Boltzmann equation in r²SCAN, with Sc's mass set to 175 run on CaSc2O4 (Cmcm), temperature: 300, mass of: Sc, mass: 175.0 finished: share of the lattice thermal conductivity that is tunnelling between modes at 300 K by the Boltzmann equation in r2SCAN, with one element's mass changed = 4.08 %, share of the heat-carrying phonons' scattering that is by four-phonon collisions at 300 K by the Boltzmann equation in r2SCAN, with one element's mass changed = 7.8 %, free path beyond which half of the heat is carried at 300 K by the Boltzmann equation in r2SCAN, with one element's mass changed = 27.9 nm, lattice thermal conductivity along a at 300 K by the Boltzmann equation in r2SCAN, with one element's mass changed = 12.43 W/(m K), lattice thermal conductivity along b at 300 K by the Boltzmann equation in r2SCAN, with one element's mass changed = 7.44 W/(m K), lattice thermal conductivity along c at 300 K by the Boltzmann equation in r2SCAN, with one element's mass changed = 6.61 W/(m K)
r²SCAN run on Ba2AuIn5 (Amm2) finished: density = 7.21 g/cm³, energy above competing phases = 80 meV/atom, cohesive energy = 2.99 eV/atom, states at Fermi level = 0.38 per eV per atom
r²SCAN, quasi-harmonic to first order run on Nb2TiC2 (C2/c) finished: mean linear thermal expansion at 300 K by r2SCAN = 4.67 10⁻⁶/K, mean linear thermal expansion from 300 to 1000 K by r2SCAN = 5.7 10⁻⁶/K, mean Grüneisen parameter at 300 K by r2SCAN = 1.17, thermal pressure coefficient at 300 K by r2SCAN = 2.89 MPa/K
r²SCAN run on Fe4Nb4Si7 (I4/mmm) finished: magnetic moment = 0.00 μB per atom
r²SCAN+rVV10 run on Bi3O2S3 (I4/mmm), (001) surface finished: ionization energy = 4.74 eV
optB86b-vdW run on β-MoB (Cmcm) finished: magnetic moment = 0.00 μB per atom
HSE06 run on PaCl5 (C2/c) finished: calculated least direct gap = 3.79 eV
PBEsol run on Ge5Te6 (R-3m) finished: density = 6.50 g/cm³, energy above competing phases = 6 meV/atom, states at Fermi level = 0.54 per eV per atom
r²SCAN, Reuss's bound at 300 K run on Al2Ni6Zr3 (Im-3m) finished: Reuss bulk modulus at 300 K by r2SCAN = 148.5 GPa
a calculation of effective masses (r²SCAN on HSE06's structure, without spin-orbit coupling) run on SrBi2Ta2O9 (I4/mmm) finished: holes' distance to the next band at their edge = 0.06 eV
r²SCAN run on Sc3NS3 (001) surface (Pnma) finished: surface energy = 0.55 J/m²
PBEsol run on Ti2Si (111) surface (I4/mcm) finished: surface energy = 2.53 J/m²
r²SCAN, for the best-conducting or the mean polarisation run on Rh2YSi (P63/mmc) finished: energy of the lowest plasmon for the best-conducting or the mean polarisation = 18.47 eV
r²SCAN run on Cd4AgPt2 (R-3m) finished: spin polarisation of the current, negative for the minority spin = 0.00 %, lowest plasma frequency of any direction = 6.13 eV, highest plasma frequency of any direction = 6.64 eV, resistivity times mean free path = 11.9 10⁻¹⁶ Ω m², resistivity times mean free path, along the best axis = 11.4 10⁻¹⁶ Ω m², resistivity times mean free path, along the worst axis = 12.9 10⁻¹⁶ Ω m²
r²SCAN run on Sc2TaC2 (C2/c) finished: formation energy = -0.72 eV per atom
r²SCAN run on Ni3Mg2Si Laves phase finished: calculated band gap = 0.00 eV